First-principles data

Fr3Mn2O8 (space group R-3m, rhombohedral) by r2SCAN+U => mean Fr Bader volume 37.7 Å^3, mean Mn Bader volume 7.4 Å^3, mean O Bader volume 17.9 Å^3
La4Ga6O15 (space group Ima2, orthorhombic) by r²SCAN => mean La Bader volume 18.5 Å^3, mean Ga Bader volume 8.4 Å^3, mean O Bader volume 14.3 Å^3
Na2Ti2Si2O9 (space group Pbcn, orthorhombic) by r²SCAN => mean Na Bader volume 7.8 Å^3, mean Ti Bader volume 7.0 Å^3, mean Si Bader volume 2.8 Å^3, mean O Bader volume 14.4 Å^3
CsEr6CI12 (space group R-3, rhombohedral) by r2SCAN+rVV10 => mean Cs Bader volume 41.2 Å^3, mean Er Bader volume 16.8 Å^3, mean C Bader volume 21.2 Å^3, mean I Bader volume 45.4 Å^3